First-principles data

DFT (r2SCAN) run on VMoN2 (Pnnm) finished: ΔEf = -0.85 eV per atom
DFT (PBEsol) run on SiSn (P-6m2, hexagonal), -2% biaxial strain in the (0001) plane finished: cell volume per atom = 26.0 Å3/atom
hybrid DFT (HSE06) run on CsKSe (F-43m, cubic) finished: cell volume per atom = 44.8 Å3/atom
DFT (r2SCAN) run on B6GaMn2 (R-3m, rhombohedral), on the lattice of Al2GaB6 finished: total magnetic moment per atom = 0.79 Bohr magnetons per atom
hybrid DFT (HSE06) run on O4PbSr3 (I4mm, tetragonal) finished: theoretical VBM–CBM gap = 3.10 eV
DFT (PBEsol) run on Ca2Nb2O7 (C2/m, monoclinic) (remark: doubtful) finished: hole effective mass (harmonic mean over directions) = 1.783 m_e
DFT (r2SCAN) run on F6PdRu (R-3, rhombohedral), -0.5% biaxial strain in the (0001) plane finished: theoretical VBM–CBM gap = 0.00 eV
DFT (r2SCAN) run on AgMg2InO4 (I-42m) (remark: without LO-TO splitting) finished: ω_max(Γ) = 583 1/cm